{"formula": "Sr₄Cu₂O₇", "sg": "P2₁/c, monoclinic", "case": "vacancy on the copper sublattice (V_Cu), chemical potentials set by the host's decomposition products", "xc": "r2SCAN with HSE06 band edges", "ΔH_f (E_F = E_VBM + E_g/2) [eV]": 2.39}
{"formula": "HgBeS₂", "sg": "Pna2₁, orthorhombic", "case": "lithium replacing beryllium (Li_Be)", "xc": "r2SCAN with HSE06 band edges", "remark": "further charges may be stable", "trap level E_t − E_v (+/-) [eV]": 0.46, "trap depth E_c − E_t (+/-) [eV]": 2.12}
{"formula": "Cu₂HgSiTe₂Se₂", "sg": "C2, monoclinic", "case": "nitrogen replacing selenium (N_Se), optimal growth conditions for forming the defect", "xc": "r2SCAN+rVV10 with HSE06 band edges", "ΔH_f (E_F = E_VBM + E_g/2) [eV]": 2.91}
{"formula": "LiPrO₂", "sg": "P2₁/c, monoclinic", "case": "neodymium replacing praseodymium (Nd_Pr), optimal growth conditions for forming the defect", "xc": "r2SCAN with HSE06 band edges", "ΔH_f (E_F = E_VBM + E_g/2) [eV]": 0.04}
{"formula": "Y₄AuAl₁₂ (1 1 0) surface", "sg": "Im3̄m, cubic", "case": "top layer half a layer of Al, then 2 Al and Y₂Al₂", "xc": "DFT-r2SCAN", "WF [eV]": 4.11}
{"formula": "Ag₂MgSnSe₄", "sg": "I4̄, tetragonal", "case": "vacancy on the tin sublattice (V_Sn)", "xc": "r2SCAN+rVV10 with HSE06 band edges", "remark": "further charges may be stable", "trap level E_t − E_v (2+/+) [eV]": 0.36, "trap depth E_c − E_t (2+/+) [eV]": 0.94, "trap level E_t − E_v (+/-) [eV]": 0.84, "trap depth E_c − E_t (+/-) [eV]": 0.46}
{"formula": "As₂Se₂S", "sg": "C2/m, monoclinic", "case": "vacancy on the selenium sublattice (V_Se), 4i site at (0.48, 0, 0.72), under the growth conditions most favorable for the defect", "xc": "r2SCAN+rVV10 with HSE06 band edges", "remark": "further charges may be stable", "ΔH_f (E_F = E_VBM + E_g/2) [eV]": 1.07}
{"formula": "Zn₃BeTe₄", "sg": "P4̄3m, cubic", "case": "nitrogen replacing tellurium (N_Te)", "xc": "DFT-HSE06", "trap level E_t − E_v (0/-) [eV]": 0.10, "trap depth E_c − E_t (0/-) [eV]": 2.68}